Simulation summary

* the reaction RuCp2(g) + CH3CH2OH(g) → Ru(s) + 2 CpH(g) + CH3CHO(g): r²SCAN+rVV10//rev-vdW-DF2 (remark: this method missed its lab check, putting depositions too far uphill) Δ_rG at 200 °C, p_i = 1 bar for every gas 0.12 eV, Δ_rG at 300 °C, p_i = 1 bar for every gas -0.08 eV